| formula | system | functional | remark | result |
|---|---|---|---|---|
| amorphous mixed oxide of indium, gallium and zinc in the atomic proportions 3:1:1 | Ga atom (bonded to 4 O; 3.21 Å from the defect) at an O vacancy holding one H (charge -1; as H on metal; the missing O was bonded to 2 In and 2 Zn; nearest metals Zn at 2.0 Å, In at 2.3 Å, In at 2.4 Å, Ga at 2.5 Å and Zn at 2.6 Å) | r²SCAN | such values missed their lab check; a learned potential made the glass; it may ionize in a larger cell; metals trap two of the electrons, and in HSE06 such forms are almost never as stable as charge +1 | NQCC C_Q for Ga-71 13.4 MHz; EFG tensor asymmetry 0.18 |
| amorphous mixed oxide of indium, gallium and zinc in the atomic proportions 10:1:1 | Ga atom (bonded to 4 O at 1.82 to 1.86 Å), defect-free, quenched sample 2 | HSE06 on r2SCAN geometries | such values missed their lab check; a learned potential made the glass | NQCC C_Q for Ga-71 11.4 MHz |
| amorphous Ga-Zn-O with Ga:Zn = 2:1 | Ga atom (bonded to 6 O at 1.90 to 2.20 Å), defect-free, quenched sample 2 | HSE06 on r2SCAN geometries | such values missed their lab check; a learned potential made the glass | NQCC C_Q for Ga-71 -18.7 MHz |
| am-InGaZnO4 | Ga atom (bonded to 4 O; 2.83 Å from the defect) at interstitial H (charge +1; as a hydroxyl; nearest metals Ga at 2.4 Å, Zn at 2.5 Å, In at 2.7 Å, Ga at 2.8 Å and In at 3.1 Å) | HSE06 on r2SCAN geometries | such values missed their lab check; a learned potential made the glass; the sign means little, as η is near 1 | NQCC C_Q for Ga-71 -16.2 MHz |